{"formula": "the gas-phase reaction TaF4(OEt) → TaF4(OH) + C2H4", "xc": "ωB97M(2)//PBE0-D3(BJ)", "remark": "not checked against measurements", "ΔH^‡(298 K), single step [kJ mol⁻¹]": 213.1}
{"formula": "isolated F adatom on Cu(100)", "xc": "transition-state theory on PBEsol with r2SCAN+rVV10's prefactor", "remark": "the same calculation in r2SCAN+rVV10 missed its lab check on barriers; only a scale, as the barrier is under 3 kT", "adatom hop rate per path along the easy diffusion direction at 25 °C [s⁻¹]": 5.5e+11, "adatom hop rate per path along the easy diffusion direction at 100 °C [s⁻¹]": 7.3e+11, "adatom hop rate per path along the easy diffusion direction at 250 °C [s⁻¹]": 1e+12, "adatom hop rate per path along the easy diffusion direction at 400 °C [s⁻¹]": 1.2e+12}